{"formula": "cubic Cs2RbBiTe3 (201) surface", "sg": "P213", "xc": "r²SCAN+rVV10", "E_surf [J/m^2]": 0.3}
{"formula": "Cs2S2O6", "sg": "P63mc", "case": "(0001) surface", "xc": "r²SCAN+rVV10", "E_surf [J/m^2]": 0.2}
{"formula": "Ba2La2MgTi3O12", "sg": "R-3", "case": "(10-17) surface", "xc": "DFT (r2SCAN)", "E_surf [J/m^2]": 1.1}
{"formula": "CsTi2SbO6", "sg": "P63", "xc": "r²SCAN with the gap of HSE06, with independent particles", "optical constant k of the film at 193 nm": 1.20, "film n at 193 nm": 2.32}
{"formula": "orthorhombic VWC", "sg": "P21212", "xc": "DFT (r2SCAN)", "average volume per atom [Å^3/atom]": 12}
{"formula": "Mg5WC4", "sg": "Pmmn", "case": "(101) surface", "xc": "DFT (r2SCAN)", "E_surf [J/m^2]": 1.5}
{"formula": "ZnBeSi2N4", "sg": "I-4", "xc": "DFT (r2SCAN)", "incompressibility [GPa]": 224}
{"formula": "monoclinic Pb2SnGeTe4", "sg": "Cm", "case": "temperature: 600, bands: hse06, carriers: electrons, doping: 19", "xc": "AMSET without the carriers' screening of phonons (r²SCAN's bands fitted to HSE06's, with spin-orbit coupling)", "μ_e (AMSET, 600 K) [cm² V⁻¹ s⁻¹]": 211, "AMSET electron mobility along the second-best axis at 600 K [cm² V⁻¹ s⁻¹]": 179, "POP share of the total electron scattering rate at 600 K (pure crystal) [%]": 84, "inverse electron lifetime due to polar phonons in the impurity-free crystal at 600 K [per ps]": 47.6, "μ_e (n = 10¹⁹ cm⁻³, 600 K, AMSET) [cm² V⁻¹ s⁻¹]": 191, "electron conductivity σ_n at 600 K (10¹⁹ electrons/cm³, AMSET) [S/cm]": 307}
{"formula": "tetragonal BeSnSb2", "sg": "I-42d", "xc": "r²SCAN+rVV10", "average volume per atom [Å^3/atom]": 28}
{"formula": "monoclinic IrPtP4", "sg": "P21/c", "xc": "DFT (r2SCAN)", "shear modulus of elasticity [GPa]": 133, "Young's modulus [GPa]": 325}
{"formula": "orthorhombic PbSn2O6", "sg": "Pbcn", "xc": "DFT (r2SCAN)", "shear modulus of elasticity [GPa]": 73, "Young's modulus [GPa]": 191}
{"formula": "monoclinic Zr3Te4Se2", "sg": "C2/m", "xc": "r²SCAN+D4", "shear modulus of elasticity [GPa]": 17, "Young's modulus [GPa]": 42}